Computed values

monoclinic (P21/c) HfO2, clamped to the polar phase's (001) plane at -2% biaxial strain, in its own lowest orientation by r2SCAN+rVV10 -> average AIM (Bader) charge of Hf 2.71 e, average AIM (Bader) charge of O -1.36 e
non-polar Pbcn phase of Hf₀.₅Zr₀.₅O₂, epitaxially strained to the (001) plane of the polar phase at 0% biaxial strain, in its own lowest-energy orientation, single Hf₁₆Zr₁₆O₆₄ SQS by r2SCAN+rVV10 -> average AIM (Bader) charge of Hf 2.74 e, average AIM (Bader) charge of Zr 2.71 e, average AIM (Bader) charge of O -1.36 e